DFT results

* Hf3O8Zr [No. 115]: TM atomic volume 11.1 Å3/atom
* Cu2FeI4 [No. 121]: MACE-MPA-0 (machine-learned potential) atomic volume 32.8 Å3/atom
* Ba2HgO2Cl2 [C2/m]: GGA-PBEsol atomic volume 24.0 Å3/atom
* LuVS4 [C2/c]: r²SCAN (remark: without LO-TO splitting) highest-frequency Γ mode without LO–TO splitting 433 cm-1
* BaO3 [Aea2], at 7.5 GPa: optB88-vdW min. optical phonon freq. at Γ (imag. as negative) -49.25 cm-1
* InO8Sc3Sr2 [No. 8], +2.25% biaxial strain in the (100) plane: GGA-PBEsol min. optical phonon freq. at Γ (imag. as negative) 76.92 cm-1
* HgS5Zn4 [No. 82]: GGA-PBEsol effective mass of electrons 0.14 mₑ
* PbSSeSn [No. 10], -0.8% biaxial strain in the (010) plane: r2SCAN+rVV10+SOC atomic volume 26.1 Å3/atom
* Ti2SSe2Te [P3m1], on the lattice of Hf2SSe2Te: r2SCAN+D3(BJ) avg. NN distance rNN 2.588 Å, average of the 6 shortest interatomic distances from the Ti site 2.623 Å
* pyrite-type silicon dioxide: DFT-LDA min. optical phonon freq. at Γ (imag. as negative) 330.9 cm-1
* RbCs3KF5 [Cm]: GGA-PBEsol heat of formation -2.66 eV/atom
* BiO2Rb [No. 15]: r²SCAN min. optical phonon freq. at Γ (imag. as negative) 59.06 cm-1